Calculated properties

| crystal | symmetry | system | method | remark | result |
|---|---|---|---|---|---|
| bare Pt(111) surface | - | one impact of a neutral 14.3 eV Xe atom, incident angle 45° (0° = normal), undeflected path 1.30 Å from one Pt and 0.93 Å from a second, both in the topmost layer, sample at 0 K | r2SCAN molecular dynamics | one trajectory, not a mean | largest depth attained by Xe along the inward normal from the uppermost host atom (negative above it) -1.60 Å; minimum projectile–Pt separation during the impact 2.03 Å; max. recoil energy (target Pt atoms) 3.80 eV |
| Si at the coincidence interface of Rh(111) with Al-terminated α-Al2O3(0001) | - | substituting on the most open Rh site, one solute atom per 0.75 nm², matched at 3:1 surface cells, rotated by 30°, Al2O3 strained by -2.2% and -2.2% | DFT (r2SCAN) | not checked against measurements; an idealized interface, with no sites tried inside the Al2O3; the cell's two interfaces act on each other across the thin layer; the host has moments that may be an artifact | energy of the segregated solute minus that of the solute on a substitutional site in bulk Rh -0.21 eV |
| a free-standing (10-10) film of 5 cation layers cut from wurtzite (P63mc) GaN | - | bare | r2SCAN+rVV10 | the same calculation in HSE06 missed its lab check; the k-mesh can miss a band edge | ionisation energy I from bulk E_v (mean of top and bottom faces) 6.06 eV |
| wurtzite ZnO | P63mc, hexagonal | Pd substitutional on Zn (PdZn), total spin moment of 3 μB in the +1 charge state and 2 μB in the 0 charge state | DD-r2SCAN | - | configuration-coordinate difference ΔQ between the q = +1 and q = 0 equilibrium geometries 2.72 amu^½ Å; peak atomic displacement for the +1/0 charge-state pair 0.21 Å |
| scission of surface-bound SiH(CH3)3 into surface-bound SiH(CH3)2 and CH3 on Co(0001) | - | - | harmonic transition-state theory on RPBE//rev-vdW-DF2 | it probably has a faster way to split | base-10 logarithm of the per-site reverse rate constant in s⁻¹ at 300 °C and unit coverages -8.5; log10 of the reaction probability per incident gas molecule at 300 °C -24.1 |
| octamethylcyclotetrasiloxane adsorbed on α-cristobalite SiO2(101) with 4.9 single silanols per nm² | - | molecular adsorption, coverage 0.61 nm⁻² | r2SCAN+rVV10 | this method missed its lab check | adsorption energy, negative when adsorption is favourable -1.10 eV |
| step in which adsorbed Ru(CH2CHCHCH2)(CO)3 and adsorbed O react to give adsorbed Ru(CH2CHCHCH)(CO)3 and adsorbed OH on Ru(0001) | - | - | RPBE//rev-vdW-DF2 | this method puts whole depositions too far uphill | reaction energy for separately adsorbed reactants and products 0.39 eV |
| NH2* dissociation to NH* + H* at the (111) surface of molybdenum | - | - | RPBE//rev-vdW-DF2 | - | activation barrier relative to the adsorbed reactant 1.14 eV |
| a-Si3N4 surface bearing 4.3 NH2 groups and 4.3 NH groups per nm² | - | tricarbonyl(2,3-dimethylbutadiene)ruthenium adsorbed on a full inhibitor layer of acetylacetone (enol) (bound by Hacac + NH2* → C5H7O2* + NH3; 3.4 per nm²), less one molecule per cell,, in-plane cell area 1.16 nm² | ωB97M-V//r2SCAN+rVV10 | not checked against measurements; one patch of a glass that a learned potential made; the slab has a lower form | molecular adsorption energy, E(surface + molecule) − E(surface) − E(molecule) -0.86 eV |
| the reaction Mo(OH)Cl* → Mo(OH)* + Cl* on Mo/N-terminated β-Mo2N(001) | - | - | optB88-vdW//rev-vdW-DF2 | the same calculation in rev-vdW-DF2 missed its lab check | activation barrier relative to the adsorbed reactant 0.82 eV |
| a-InGaZnO4 (cooling rate 3 K/ps) | - | O atom (bonded to 2 In and 1 Ga; 3.55 Å from the defect) at interstitial H (charge -1; as a hydroxyl; nearest metals Ga at 2.4 Å, Zn at 2.5 Å, Zn at 2.9 Å, Zn at 2.9 Å and Ga at 3.1 Å) | HSE06 on r2SCAN geometries | such values missed their lab check; a learned potential made the glass; metals trap two of the electrons, and in HSE06 such forms are almost never as stable as charge +1 | ¹⁷O quadrupole coupling constant (C_Q) 4.65 MHz |
| clean RuAl(110) surface | - | C atom (bonded to H and 2 C, and to 2 Ru of the surface) of intact adsorbed Ru(EtCp)2, adsorbed at a surface density of 1.00 × 10¹⁴ per cm² | PBEsol ΔSCF on r2SCAN+rVV10 geometries | not checked against measurements; partly dissociated, with a bond stretched by over 18%; at best metastable, as a reacted form is lower | C 1s binding energy shift relative to C bonded to H, 2 C and Ru in gas-phase Ru(EtCp)2 (1.43, 1.43 and 2.18 Å from its heavy neighbors), with the adsorbate-free surface's work function added -0.45 eV |